Calculated properties

HSE06 hybrid DFT predicts that K$_{2}$O$_{11}$P$_{2}$Ru$_{2}$ (space group R32, rhombohedral) has a calculated least direct gap of 2.21 eV, a density of 3.61 g/cm³ and an energy above competing phases of 41 meV/atom.

r2SCAN+U predicts that cobalt dioxide (space group Pa-3, cubic) has a formation energy of -0.82 eV per atom.

r2SCAN+U predicts that pyroxmangite (manganese metasilicate) (space group P-1, triclinic) (remark: the magnetic order is undecided) has a magnetic moment of 0.00 μB per atom.

GGA-PBEsol predicts that the Al$_{3}$MnTi$_{4}$(3 0 1) surface (space group P4/mmm, tetragonal) has a surface energy of 2.01 J/m².

r2SCAN+rVV10 predicts that AgCu$_{5}$P$_{2}$ (space group P4mm, tetragonal) has a density of 7.48 g/cm³, an energy above competing phases of 16 meV/atom, a cohesive energy of 3.94 eV/atom and a states at Fermi level of 0.35 per eV per atom.

r2SCAN meta-GGA gives Cu3IrO5 (space group P63/mmc) a formation energy of -0.50 eV per atom.

r2SCAN meta-GGA gives Ti2Mn3Fe (space group P63/mmc) a volume of 13.2 Å³ per atom.

r2SCAN meta-GGA gives CaPd6TiSe2S6 (space group R-3) a magnetic moment of 0.00 μB per atom.

r2SCAN meta-GGA predicts that ZrNbSi2 (space group P21/c) has a magnetic moment of 0.00 μB per atom.

r2SCAN meta-GGA predicts that NaO$_{3}$Ru (space group Imma, orthorhombic) has a formation energy of -1.37 eV per atom.

r2SCAN+rVV10 gives CuO$_{6}$Sc$_{2}$Te (space group Pc, monoclinic) (remark: the magnetic order is undecided) a magnetic moment of 0.00 μB per atom.

r2SCAN meta-GGA gives Na2RaSiO4 (space group I-42m) a magnetic moment of 0.00 μB per atom.

r2SCAN meta-GGA gives VRe (space group Pm-3m) a magnetic moment of 0.00 μB per atom.

r2SCAN meta-GGA predicts that the HgLi$_{2}$O$_{2}$(10-11) surface (space group R-3m, rhombohedral) has a surface energy of 0.35 J/m².

r2SCAN meta-GGA gives BeFeSi$_{2}$ (space group Fm-3m, cubic) a volume of 10.2 Å³ per atom.

GGA-PBEsol predicts that Ti2VGa (space group Cmcm) has a shear modulus of 56 GPa and a Young's modulus of 148 GPa.

r2SCAN meta-GGA predicts that Al$_{17}$BeFe$_{9}$ (space group I4mm, tetragonal) has a formation energy of -0.22 eV per atom.

r2SCAN+U predicts that CuFeLu$_{2}$O$_{5}$ (space group P-6m2, hexagonal) has a density of 7.67 g/cm³.

r2SCAN meta-GGA predicts that ZrMnRu4Ga4 (space group P4/mmm) has a calculated band gap of 0.00 eV.

r2SCAN meta-GGA gives CaN$_{5}$Nb$_{2}$Ti (space group P2$_{1}$/m, monoclinic) a density of 5.03 g/cm³, a cohesive energy of 6.23 eV/atom and a states at Fermi level of 0.103 per eV per atom.

r2SCAN meta-GGA gives La$_{4}$PZn$_{5}$ (space group Cmcm, orthorhombic) a volume of 25.5 Å³ per atom.

r2SCAN+U gives MgZnGa2O5 (space group Pna21) (no spin) a density of 5.64 g/cm³.

HSE06+D3 gives VSb2Se7 (space group P-1) a calculated band gap of 0.78 eV.

r2SCAN+U predicts that CaMgO$_{4}$V$_{2}$ (space group R-3m, rhombohedral) has a magnetic moment of 0.00 μB per atom.